| Compound | Symmetry | System | Method | Remark | Result |
|---|---|---|---|---|---|
| wurtzite gallium(III) nitride | P6₃mc | Cd_Ga–V_Ga, total magnetization (μB): 3 for q = -1, 2 for q = -2 | r²SCAN | the spin is unsure; the pair isn't bound at some charges; such barriers missed their lab check, and real ones can be far lower | Marcus hole-capture barrier, q = -2 0.57 eV |
| the aqueous cleavage of the Si-H bond of SiH(GeH3)(OH)-H (a cluster model of SiGe) by HF | - | 3 further explicit waters, etchant at 1 mol/L, associative path | LC-ωPBE-D3(BJ)/SMD//B3LYP-D4 | this method missed its lab check | relative Gibbs energy of the pre-reactive complex (25 °C, separated reactants as zero) 21.4 kJ mol⁻¹; G_rel of the intermediate (adduct, 25 °C, separated reactants as reference) 55.4 kJ mol⁻¹; Gibbs free energy of TS2 (Si–H bond cleavage with H transfer) relative to the separated reactants at 25 °C 70.3 kJ mol⁻¹; ΔG_PC relative to isolated reactants (T = 25 °C) -66.9 kJ mol⁻¹ |